Simulation summary

* Fe7Ni in P2/m: GGA-PBEsol length of lattice vector a 2.416 Å, b-axis length 7.930 Å, length of lattice vector c 4.637 Å, ρ 8.535 g/cm³, mean NN distance 2.416 Å, conventional unit cell angle β 99.99 °
* Ca2N2S in C2/c: SCAN DOS near EF (about ±0.2 eV) 0.477 states/eV per atom
* TaMo2Te6 in P-6m2: r²SCAN DOS near EF (about ±0.2 eV) 0.300 states/eV per atom
* AuInNi2Sn4 in P-3m1, (11-20) in-plane biaxial strain of -0.5%: GGA-PBEsol atomic volume 20.2 A^3/atom
* Cu2Ge in Pnma: SevenNet-l3i5 (machine-learned potential) (remark: doubtful: it relaxed to a cell whose proportions differ from the given one's by over 8%) E_f 0.04 eV atom⁻¹
* HfO8SiSn2 in Pmm2: GGA-PBEsol E_f -2.38 eV atom⁻¹
* Al4MnPt2 in R-3m: r2SCAN+rVV10 DOS near EF (about ±0.2 eV) 0.278 states/eV per atom, spin polarisation in the vicinity of the Fermi level 32.70 %, largest single-site spin moment (m_max) 3.672 Bohr magnetons
* C10H4F3NO2S in P2_1/c, 2 GPa: TASK (remark: doubtful) direction-averaged hole mass mh (harmonic mean) 4.954 m₀
* Hf2Mn in I4/mmm: HSEsol+SOC calculated band gap Eg 0.00 eV
* TaNiAgAl in F-43m: HSE12 DOS near EF (about ±0.2 eV) 0.389 states/eV per atom, average Fermi velocity 4.756 10⁵ m/s, G_Hill 45.66 GPa, modulus of elasticity (Hill average) 125.3 GPa, second-order elastic constant C11 185.2 GPa, second-order elastic constant C12 152.3 GPa
* Al2Ga3N3Sb2 in Cm: r²SCAN E_f -0.37 eV atom⁻¹
* Au2CdGeSe4 in Amm2: HSE (remark: doubtful: it includes the strain energy of another functional's geometry) E_f -0.17 eV atom⁻¹